Simulation summary

Q: What does PBEsol give for a single Pd adatom at a B step (with a triangular microfacet) of Pt(111)?
A: The ΔE(terrace → step foot) is -0.716 eV.

Task: estimate the HSE06 on r2SCAN geometries result for interstitial Pt at the 90° Shockley partial in Si [Fd-3m] (Burgers vector 1/6⟨112⟩, line along ⟨110⟩, glide plane (111), core structure: glide set, with the single-period reconstruction, one defect per 15.4 Å of line) (remark: not checked against measurements).
Answer: stable q (core site, E_F − E_V = E_g/2) 0.00 e, equilibrium charge state q in the bulk for E_F = E_VBM + E_g/2 0.00 e, (+1/0) transition level above the bulk valence band maximum for the defect at the dislocation core 0.16 eV and (0/-2) transition level above the bulk valence band maximum for the defect at the dislocation core 0.91 eV

Task: estimate the PBEsol on r2SCAN geometries result for Sc migration by the vacancy mechanism in TaN [P-6m2] (on Ta's site, paired with a vacancy of Ta) (remark: the same calculation in r2SCAN missed its lab check).
Answer: diffusion activation energy at constant vacancy concentration 3.32 eV

Task: estimate the PBEsol result for randomly placed Hf atoms on Sc sites in Al3Sc [Pm-3m] (12.0 per 100 lattice sites, or 48% of the Sc sites).
Answer: crystal density 4.71 g/cm³ and volume change relative to the perfect crystal with the same number of lattice sites (uncertainty at least 0.5 percentage points) -1.0 %

Task: estimate the r2SCAN result for Sr on Al's site in InAl7N8 [Cm] (an ordered alloy, on the 2a site with 4 N neighbours at a mean 1.91 Å).
Answer: nearest-neighbour Sr–N distance, charge state 0 2.33 angstrom, magnitude of the Sr displacement from its lattice site for defect charge 0 0.13 angstrom, nearest-neighbour Sr–N distance, charge state -1 2.33 angstrom and magnitude of the Sr displacement from its lattice site for defect charge -1 0.07 angstrom

Task: estimate the r2SCAN+rVV10 result for a surface N atom (bonded to 2 H and Al, and to Al of the adsorbate; accepting an H bond from N, donating 2 H bonds to N; 0.1 Å above the adsorbate-free surface's top heavy atom) beside intact adsorbed AlEt3 on AlN(0001) with three NH2 and one NH3 per four outermost Al atoms, one on each (coverage = 1.00/nm2) (remark: the slab has an unscreened polarization field).
Answer: shortest N–H bond 1.03 angstrom, longest N–H bond 1.04 angstrom, d(N–Al) 1.96 angstrom, d(N–Al_ads) 2.11 angstrom, H···acceptor distance of the hydrogen bond accepted from N 2.22 angstrom and min. donated HB length (H···N) 1.88 angstrom

Q: What does PBEsol give for polar orthorhombic (Pca21) HfO2 with Tm on 6.25% of the cation sites and compensating vacancies on 1.56% of the O sites (stress-free, one quasi-random Hf30Tm2O63 cell) (remark: not checked against measurements)?
A: The Hill average of the bulk modulus, K_H is 214 GPa and the isotropic aggregate shear modulus, (G_V + G_R)/2 is 104 GPa.

Q: What does HSE06 give for the B–Zn complex (B_{Ga}–Zn_{Ga}) in GaN (ground-state structure at each charge state q) (remark: not checked against measurements)?
A: The lowest principal value of the defect elastic dipole, q = -1, Fermi energy at the valence-band maximum (expansion positive) is -16.2 eV, the median eigenvalue of P_ij for q = -1 and E_F = E_v (positive = lattice expansion) is -14.1 eV and the largest elastic dipole eigenvalue at charge -1, Fermi energy at the valence-band maximum (positive if the lattice expands) is -12.9 eV.

Q: What does G0W0@ωB97X-D3(BJ)//ωB97X-D3(BJ) give for gaseous GaH(NH2) (name: amidohydridogallium) (remark: not checked against measurements)?
A: The IE of occupied level 1, numbered from the top with degenerate levels merged is 8.0 eV, the IE of occupied level 2, numbered from the top with degenerate levels merged is 9.9 eV, the IE of occupied level 3, numbered from the top with degenerate levels merged is 11.6 eV, the IE of occupied level 4, numbered from the top with degenerate levels merged is 12.3 eV, the IE of occupied level 5, numbered from the top with degenerate levels merged is 15.0 eV and the IE of occupied level 6, numbered from the top with degenerate levels merged is 15.5 eV.

Task: estimate the r2SCAN+rVV10 result for the band of the wag of CH2 bonded to C and three Mo (one mode per cell) at the reacting site before the step Et* + H* → C2H6 (earlier: C2H6 dissociates at a bond to H) on clean (110) surface of molybdenum (A_cell = 1.1 nm²) (remark: such values missed their lab check in r2SCAN+rVV10).
Answer: harmonic frequency 1197 cm⁻¹ and ν̃_harm with H replaced by ²H 942 cm⁻¹

Q: What does PBEsol give for cation–anion codoped Pca2₁ Hf0.5Zr0.5O2 (Ta on 12.5% of cation sites, N on 6.25% of anion sites) (σ = 0, Hf14Zr14Ta4O60N4 SQS (one configuration), homogeneous P reversal through Pbcm, O anions traversing the metal planes) (remark: the same calculation in r2SCAN+rVV10 missed its lab check; real films switch at far lower fields)?
A: The ideal coercive field from the steepest point of the switching energy profile, forward is 16.1 MV/cm and the intrinsic E_c from the steepest slope of the path (backward) is 16.3 MV/cm.

Task: estimate the PBEsol on HSE06 geometries result for the Ca–Hf complex (Ca_{Al}–Hf_{Al}) in sapphire (Al2O3) (charge -1, spin 1/2, about C3 symmetry, nucleus: Al with 6 O at 1.85 to 1.98 Å, 5.12 Å from the atom with the most spin, mean of 3 alike).
Answer: aluminum-27 nuclear quadrupole coupling eQV_zz/h 2.19 MHz and spin density integrated over the atom's Voronoi cell 0.001 electrons

Task: estimate the r2SCAN result for Ni2Si [Pnma] (Co2Si-type phase, lattice parameters b < a < c, shear deformation in the (010)[001] system with relaxation of the other stresses) (remark: not checked against measurements).
Answer: shear strain (engineering) at peak stress 17.5 %

Q: What does r2SCAN+rVV10 give for the reaction Si-O + H2 → Si-H + H-O of one molecule with one Si-O bond in a-La2Si2O7 (scission of one typical 1.61 Å bond, first shell of attacked Si: 4 O, of departing O: 1 Si + 2 La, O-centered angles involving this bond 100° and 143°) (remark: a learned potential made the glass; the attacked bond doesn't fully break)?
A: The ZPE correction to the TS energy (relative to the gas-phase molecule and the empty glass) is 0.13 eV.

Q: What does r2SCAN give for Nb on the Mo site in Mo3Si [Pm-3n]?
A: The Bader charge on Nb is 0.80 e, the local magnetic moment on Nb is 0 Bohr magnetons, the trace of the relaxation volume tensor is 2.2 Å3, the shortest Nb-Mo interatomic distance is 2.46 angstrom and the shortest Nb-Si interatomic distance is 2.75 angstrom.

Q: What does HSE06 give for the Nb–F complex (Nb_{Hf}–F_{i}) in monoclinic HfO2 [P21/c] (charge +1, spin 1/2, about C1 symmetry, nucleus: O with 3 Hf at 2.06 to 2.15 Å and 1 O at 2.23 Å, 2.23 Å from the atom with the most spin)?
A: The PAW-sphere p spin population of the atom is 0.165 electrons.